Computed values

| Crystal | Symmetry | System | Method | Remark | Result |
|---|---|---|---|---|---|
| plutonium ditelluride | P4/nmm, tetragonal | (001) face, 8.7 Å thick film | r²SCAN | - | DOS near EF (about ±0.2 eV) 1.009 states/eV per atom; near-EF spin polarization 87.37 %; largest on-site spin moment 5.147 Bohr magnetons |
| cesium tellurite | P3, trigonal | Bi_Te, 1/6 substitution | SCAN | doubtful: it includes the strain energy of another functional's geometry | substitution energy 2.67 eV |
| Ba2TiSnO6 | Fm-3m | neutral Ti-on-Sn antisite, 40-atom cell | HSE | - | calculated largest energy gap near the Fermi level 4.411 eV; calculated electronic gap between occupied and empty levels 4.411 eV |
| TaZn2N3 | Cmc21, orthorhombic | (100) face, 14.6 Å thick film | SCAN | - | E_vac − E_VBM 5.72 eV |
| InRh8 | I4/mmm, tetragonal | (110) face, 11.5 Å thick film | r2SCAN+rVV10 | doubtful: it includes the strain energy of another functional's geometry | E_surf 2.88 J m⁻² |
| CdMn2Ti | P4/mmm, tetragonal | - | r2SCAN-L | doubtful | calculated Eg 0.00 eV |
| La2MgP2 | P4/mbm, tetragonal | (101) face, 10.6 Å thick film | r²SCAN | - | E_vac − E_VBM 3.05 eV |
| SnHgCu2Te4 | I-42m, tetragonal | vanadium-for-Sn substitution, 1/4 substitution | HSE | doubtful: it includes the strain energy of another functional's geometry | substitution energy -0.13 eV |